We ran PBEsol on trigonal Co3 Ge2 Pt2 Si3 in P3m1, trigonal and found that its volume per atom is 14.8 Å³ per atom.

When tetragonal Hf2 O5 Se2 Y2 in I4/mmm, tetragonal (under an applied pressure of 4 GPa) is calculated with optB88-vdW, the volume per atom is 16.9 Å³ per atom.

We ran LDA on monoclinic ordered Ge0.5Si0.5O2 in C2, monoclinic (under an applied pressure of 9 GPa) and found that its volume per atom is 11.7 Å³ per atom.

We ran PBEsol on orthorhombic Nb1 W3 in Ama2, orthorhombic and found that its volume per atom is 16.3 Å³ per atom.

When tetragonal Al3 As1 P2 in I-4m2, tetragonal is calculated with LDA, the volume per atom is 20.9 Å³ per atom.

We ran optB88-vdW on trigonal Hf2 S1 Se1 Te2 in P3m1, trigonal and found that its volume per atom is 27.2 Å³ per atom.

We ran PET-OMAD-S (machine-learned potential) on trigonal Bi1 Br9 Cs3 Sb1 in P3m1, trigonal (under uniaxial strain of -2.4% in the [1-100] direction) and found that its volume per atom is 37.0 Å³ per atom.

When Cd2SeTe in P-4m2 is calculated with PBEsol, the volume per atom is 31.2 Å³ per atom.